DFT results

GW (G₀W₀@r²SCAN) gives strontium dialuminate (C2/c, monoclinic) a theoretical band gap of 7.0 eV. In the lab, SrAl4O7 (C2/c) shows an optical gap of 5.11 eV (powder, doped with 15% Dy3+, combustion synthesis, UV absorption).
r²SCAN, for the best-conducting or the mean polarisation predicts that SrAgBr (P4/nmm, tetragonal) has an energy of the first plasmon for the polarisation of highest conductivity or averaged over polarisations of 3.01 eV.
r²SCAN+D4 gives ScSeBr (Pmmn, orthorhombic) a conduction-band effective mass of 1.51 m₀.
Boltzmann equation in PET-MAD, on a structure that the potential relaxed and DFT didn't gives GaAsO3 (Pnma) (temperature: 300) a coherence (tunnelling) conductivity normalised to total κ$_{L}$ at 300 K (BTE, MLIP force constants) of 10 %, a 4ph share of the total scattering rate of heat-carrying phonons at 300 K (phonon BTE with an ML potential) of 4 % and a κ-weighted median phonon MFP (MLIP, BTE, 300 K) of 15.4 nm.